Pd3Be [Cmcm, orthorhombic] | r2SCAN meta-GGA | bulk modulus B_0: 176 GPa
VO(S2O7)(SO4) [P-1, triclinic] | r2SCAN+rVV10 | E_hull: 50 meV/atom | energy of cohesion: 4.44 eV per atom | density ρ: 2.80 g/cm3
NbMo14Cr [P4/mmm, tetragonal] | r2SCAN meta-GGA | ε_2 at 3 eV excluding the intraband (Drude) term: 23 | ε_2 at 5 eV excluding the intraband (Drude) term: 19
Zn3GeF8 [Cm, monoclinic] | r2SCAN meta-GGA | E_hull: 109 meV/atom | energy of cohesion: 3.67 eV per atom | density ρ: 3.82 g/cm3
Zr6AlO [R-3, rhombohedral] | r2SCAN meta-GGA | partial DOS of Zr 4d states at E_F per eV and Zr atom: 0.99 | partial DOS of Al 3p states at E_F per eV and Al atom: 0.20 | partial DOS of O 2p states at E_F per eV and O atom: 0.056
Cs3La3UTe8 [R-3m, rhombohedral] | r2SCAN+rVV10 | Cs 5p orbital occupancy per atom: 6.0 | centre of gravity of the occupied Cs 5p states with respect to the top of the valence band: -8.64 eV | La 5d orbital occupancy per atom: 1.8 | La 4f orbital occupancy per atom: 0.2 | centre of gravity of the occupied La 4f states with respect to the top of the valence band: -1.09 eV | U 6d orbital occupancy per atom: 2.4
La2NiPt4Ga3 [P-4m2] | r2SCAN meta-GGA (remark: metallic, and in good metals electrons carry most of the heat) | longitudinal speed of sound: 3.92 km s⁻¹ | transverse speed of sound: 1.67 km s⁻¹ | Debye-averaged speed of sound: 1.88 km s⁻¹ | Debye temperature: 210 K | κ_L,min: 0.57 W/m·K
Na2PuBr5 [Cmcm, orthorhombic] | r2SCAN+rVV10 | E_hull: 77 meV/atom | energy of cohesion: 3.46 eV per atom | density ρ: 4.08 g/cm3 | formation energy E_f calculated with spin–orbit coupling (SOC): -1.772 eV per atom
HgFe2Cl6 [P2_1/c, monoclinic] | r2SCAN+U+rVV10 | Hg 5d orbital occupancy per atom: 9.9 | centre of gravity of the occupied Hg 5d states with respect to the top of the valence band: -5.83 eV | Fe 3d orbital occupancy per atom: 6.0 | centre of gravity of the occupied Fe 3d states with respect to the top of the valence band: -4.85 eV | Cl 3p orbital occupancy per atom: 5.6 | centre of gravity of the occupied Cl 3p states with respect to the top of the valence band: -2.53 eV
AuGeP2 [I-42d, tetragonal] | r2SCAN meta-GGA | position of the reflectivity dip: 430 nm | reflectance at the dip: 31 %
PuB2C [R-3m, rhombohedral] | r2SCAN meta-GGA | ε_2 at 0.5 eV excluding the intraband (Drude) term: 28 | ε_2 at 0.75 eV excluding the intraband (Drude) term: 32 | ε_2 at 1 eV excluding the intraband (Drude) term: 29 | ε_2 at 1.25 eV excluding the intraband (Drude) term: 21 | ε_2 at 1.5 eV excluding the intraband (Drude) term: 20 | ε_2 at 2 eV excluding the intraband (Drude) term: 14
ScMg3Zr2 [C2/m, monoclinic] | r2SCAN meta-GGA | partial DOS of Sc 3d states at E_F per eV and Sc atom: 1.25 | partial DOS of Zr 4d states at E_F per eV and Zr atom: 1.23
CrO3 [C2/c] | r2SCAN+rVV10 | d_NN(Cr–O): 1.55 Å
La2Mg4PdAu [Amm2, orthorhombic] | r2SCAN meta-GGA | partial DOS of La 5d states at E_F per eV and La atom: 1.07 | partial DOS of La 4f states at E_F per eV and La atom: 0.096 | partial DOS of Pd 4d states at E_F per eV and Pd atom: 0.088 | partial DOS of Au 5d states at E_F per eV and Au atom: 0.040
ZrCoPdIn [F-43m, cubic] | r2SCAN meta-GGA | reflectivity for light of wavelength 450 nm: 44 % | reflectivity for light of wavelength 550 nm: 47 % | reflectivity for light of wavelength 633 nm: 46 % | reflectivity for light of wavelength 650 nm: 45 %
Mg5Sn6 [C2/m, monoclinic] | r2SCAN meta-GGA | unscreened intraband plasma energy: 6.61 eV | lowest of the three principal unscreened plasma energies: 2.45 eV | energy of the lowest plasmon mode: 12.76 eV | solar absorptivity of the opaque material: 30 % | luminous transmittance of a 10 nm thick film: 15 % | hyperbolic window width: 0.57 eV